Task: estimate the vdW-DF3-opt2 result for TiRh5 in Cmmm (at 10 GPa).
Answer: mean atomic volume 13.5 A^3/atom

Q: What does DFT (PBEsol) give for MgAs2O6 in P-31m (remark: doubtful)?
A: The hole eff. mass (directional harmonic avg.) is 3.374 m₀.